3R-MoS2, -2.4% biaxial strain in the (0001) plane, other dimensions held by LDA → theoretical band gap 0.8 eV
Zr3S4Se2 (C2/m) by rVV10 → theoretical band gap 0.4 eV